Within r2SCAN, Cr1 Rh4 in #139 is found to have a spectral reflectance R(λ) at 450 nm of 70 %, a spectral reflectance R(λ) at 550 nm of 75 %, a spectral reflectance R(λ) at 633 nm of 78 % and a spectral reflectance R(λ) at 650 nm of 78 %. Within r2SCAN, O2 S3 Sb2 Sr2 in #12 is found to have a shear modulus μ of 24.2 GPa, a Young's modulus of elasticity of 62.2 GPa, a lateral contraction ratio ν of 0.29, a theoretical density of 4.58 g/cm³, a bulk modulus −V(∂P/∂V) of 46.6 GPa and a universal elastic anisotropy index of 0.88. Within r2SCAN, F6 Mg1 Ta1 in #12 is found to have a cohesion energy calculated with SO coupling of 5.29 eV atom⁻¹. Within r2SCAN, Ca4Pd2Ag in Cm is found to have a ρλ along the worst axis of 36.4 ×10⁻¹⁶ Ω m². Al1 La2 Ru1 in #8 was studied in r2SCAN, where its Ru–Al nearest-neighbor distance equals 2.55 Å and its La–Ru nearest-neighbor distance equals 2.85 Å. F8 K1 Np1 in #129 was studied in r2SCAN, where its heat of formation equals -2.93 eV atom⁻¹. Au3 Ge4 Pd1 Sr2 in #115 was studied in r2SCAN, where its Fermi-level density of states g(EF) in the presence of SOC equals 0.45 per eV per atom. In2 S1 Te3 Zn1 in #1 was studied in r2SCAN+rVV10, where its calculated minimum direct band gap equals 1.32 eV and its calculated fundamental gap including spin–orbit effects equals 1.12 eV. Within r2SCAN+rVV10, Cs3 I9 Zr2 in #194 is found to have an elastic constant C11 of 26.2 GPa, an elastic constant C12 of 9.8 GPa, an elastic constant C13 of 6.9 GPa, an elastic constant C33 of 27.4 GPa and an elastic constant C44 of 4.7 GPa. Within r2SCAN, Cr3 Nb4 Ru1 in #47 is found to have a 4d orbital population per Nb atom (occupied states) of 4.2, a centroid of the occupied Nb 4d PDOS (EF = 0) of -2.41 eV, a 3d orbital population per Cr atom (occupied states) of 5.1, a centroid of the occupied Cr 3d PDOS (EF = 0) of -1.59 eV, a 4d orbital population per Ru atom (occupied states) of 7.2 and a centroid of the occupied Ru 4d PDOS (EF = 0) of -3.21 eV. Ca3 Pt1 in #62 was studied in r2SCAN, where its avg. Bader charge (Ca) equals 1.09 e and its avg. Bader charge (Pt) equals -3.27 e. Bi6 Y5 Zr1 in #12 was studied in r2SCAN+rVV10, where its calculated fundamental gap including spin–orbit effects equals 0.00 eV.